Computed values

compound & symmetry & theory & atomic volume [A^3/atom] \\
\hline
Mg$_{2}$NiAu$_{3}$ & R$\bar{3}$m & DFT (PBEsol) & 17.2 \\